DFT results

A (11-20) slab of As1 Ge1 P1 Zn1 (R3m, rhombohedral) (5.9 Å film) was studied in PBEsol, where its surface energy equals 0.75 J m⁻². Neutral V_Si (site 2 of 2) in Ge1 O8 Si3 (C2, monoclinic) (24-atom cell) was studied in r²SCAN, where its calculated maximum bandgap in the neighbourhood of the Fermi energy equals 2.755 eV and its calculated E_gap (HOMO-LUMO) equals 1.143 eV.